{"compound": "SrGaAlTe4", "space_group": "P4/nbm", "method": "r2SCAN+D3(BJ)", "me* [m_e]": 0.21}
{"compound": "Rb3KPo2", "space_group": "P-4m2", "method": "GGA-PBEsol", "bulk modulus [GPa]": 12}